{"formula": "ZnSn2PbS4", "sg": "P4mm, #99", "xc": "SOGGA", "E_f [eV per atom]": -0.4}
{"formula": "ordered Rb0.5Li1.5S", "sg": "C2/m, #12", "case": "+0.75% biaxial strain in the (100) plane", "xc": "DFT (PBEsol)", "cell volume per atom [Å3/atom]": 21}
{"formula": "In2PdNi2", "sg": "P3m1, #156", "xc": "DFT (r2SCAN)", "DOS within ~0.2 eV of EF [states/eV per atom]": 0.516}
{"formula": "CS2", "sg": "P4_2/mnm, #136", "case": "at 6 GPa", "xc": "DFT (LDA)", "frequency of the lowest Γ-point optical mode (negative values denote imaginary frequencies) [1/cm]": 97.94}
{"formula": "CoCr", "sg": "R-3m, #166", "xc": "RPA@r2SCAN", "total-energy difference E − E_P4/mmm [meV per atom]": 88.73}
{"formula": "Nb11W", "sg": "Cmmm", "xc": "DFT (PBEsol)", "ΘD (elastic) [K]": 243.6}
{"formula": "Cu3K2RbP2", "sg": "R-3m, #166", "case": "+2.25% uniaxial strain along [11-20], other dimensions held", "xc": "DFT (LDA)", "remark": "doubtful", "electron band mass [m_e]": 0.44}
{"formula": "BiSeCl", "sg": "P2_1/m, #11", "xc": "DFT (LDA)", "E_f [eV per atom]": -0.7}
{"formula": "TiHfYKO6", "sg": "F-43m, #216", "xc": "GW (G0W0 from PBE)", "computed energy band gap [eV]": 3.8}
{"formula": "ordered ZnSe0.25S0.25Te0.5", "sg": "Fmm2, #42", "xc": "hybrid DFT (HSE06)", "total energy with respect to the I-4-ordered phase [meV per atom]": 16.10}
{"formula": "Ru2IrCo3Ni2", "sg": "Pmmm", "case": "-0.75% biaxial strain in the (001) plane", "xc": "OFR2", "net spin moment [μB per atom]": 0.8}
{"formula": "BiZnAg", "sg": "C2/m, #12", "xc": "DFT (PBEsol)", "DOS within ~0.2 eV of EF [states/eV per atom]": 0.224, "Voigt–Reuss–Hill shear modulus [GPa]": 19.38, "VRH Young's modulus [GPa]": 52.76, "ν_VRH": 0.361, "aggregate compressional wave velocity VP [km/s]": 3.030, "shear sound speed (polycrystalline) [km/s]": 1.412}
{"formula": "OsP", "sg": "Pnma, #62", "xc": "SG4", "DOS within ~0.4 eV of EF [states/eV per atom]": 0.634}
{"formula": "Ag2BeGeO4", "sg": "I-4, #82", "xc": "DFT (r2SCAN)", "lattice parameter a [Å]": 4.955, "cell length c [Å]": 7.670, "ρ [g/cm^3]": 6.374, "average nearest-neighbor distance [Å]": 1.847}
{"formula": "FeSc2Mg", "sg": "P4/mmm, #123", "case": "-1% biaxial strain in the (001) plane", "xc": "SevenNet-0 (machine-learned potential)", "remark": "without LO-TO splitting", "highest optical phonon frequency at Γ [1/cm]": 191}
{"formula": "CdZn2Be3Se3Te3", "sg": "Cm, #8", "xc": "hybrid DFT (HSE06)", "computed minimum direct energy gap [eV]": 1.839}
{"formula": "NiCa4Se5", "sg": "R-3m, #166", "xc": "DFT (PBEsol)", "maximum local spin moment [μ_B]": 1.182}
{"formula": "Fe8Pt6CoPd", "sg": "P-1", "case": "at 20 GPa", "xc": "DFT (PBEsol)", "cell volume per atom [Å3/atom]": 12}
{"formula": "TiMo4Ge3", "sg": "I4/mmm", "xc": "DFT (PBEsol)", "remark": "without LO-TO splitting", "highest optical phonon frequency at Γ [1/cm]": 271}
{"formula": "HgPbCaO2Cl2", "sg": "Cm, #8", "xc": "DFT (r2SCAN)", "ΘD (elastic) [K]": 205.3}
{"formula": "CoMo2", "sg": "I4/mcm, #140", "xc": "PET-OMat-S (machine-learned potential)", "bulk modulus K [GPa]": 243}
{"formula": "TaZrTiSe6", "sg": "P3m1, #156", "case": "-3% biaxial strain in the (0001) plane", "xc": "r2SCAN+rVV10", "DOS within ~0.2 eV of EF [states/eV per atom]": 0.355, "strain energy [meV per atom]": 19.27, "average in-plane normal stress (+ tensile, − compressive) [GPa]": -4.788}
{"formula": "In2CuNi2", "sg": "P3m1, #156", "xc": "DFT (LDA)", "cell volume per atom [Å3/atom]": 15}
{"formula": "AlGaBAs3", "sg": "Cm, #8", "xc": "HSE03", "remark": "doubtful", "electron band mass [m_e]": 0.33}